Simulation summary

CsAlH₂ in #63 | r2SCAN | electron mass (along c) 0.13 m_e | electron mass (along a) 0.66 m_e | electron mass (along b) 2.2 m_e
LaHgO2Br in P21/m | r2SCAN | electron mass (along a) 0.29 m_e | electron mass (along b) 0.81 m_e | electron mass (normal to the ab plane) 1.1 m_e
Rb₃Fe₂Cl₉ in #164 | r2SCAN+U+rVV10 | electron mass (in the ab plane) 2.2 m_e | electron mass (along c) 16 m_e
FrK₂F₃ in #164 | r2SCAN | electron mass (in the ab plane) 0.35 m_e | electron mass (along c) 0.77 m_e
Ti₂O(PO₄)₂·H₂O in #4 | r2SCAN | electron mass (at 5° from c) 11 m_e | electron mass (at 5° from the normal to the bc plane) 23 m_e | electron mass (along b) 26 m_e
LiRa3IrO6 in C2/c | r2SCAN | electron mass (at 2° from the normal to the ab plane) 5.4 m_e | electron mass (along b) 17 m_e | electron mass (at 2° from a) 22 m_e
SrCoSeO6 in C2 | r2SCAN+U | electron mass (at 7° from the normal to the bc plane) 4.3 m_e | electron mass (at 7° from c) 19 m_e | electron mass (along b) 49 m_e
Gd(OH)Se in P21/m | r2SCAN | electron mass (at 10° from a) 3.8 m_e | electron mass (along b) 4.3 m_e | electron mass (at 10° from the normal to the ab plane) 8.5 m_e
YIn₂GaBr₆ in #146 | r2SCAN+rVV10 | electron mass (in the ab plane) 3.1 m_e | electron mass (along c) 0.81 m_e
Ca2InGaTe5 in Cmc21 | r2SCAN+rVV10 | electron mass (along c) 0.46 m_e | electron mass (along a) 0.87 m_e | electron mass (along b) 1.3 m_e
(NH₄)₂HPO₄ in #14 | r2SCAN+rVV10 | electron mass (normal to the bc plane) 0.51 m_e | electron mass (along c) 0.52 m_e | electron mass (along b) 0.52 m_e
Rb₂Tl₂GeO₄ in #11 | r2SCAN+rVV10 | electron mass (at 2° from a) 0.50 m_e | electron mass (along b) 0.72 m_e | electron mass (at 2° from the normal to the ab plane) 9.0 m_e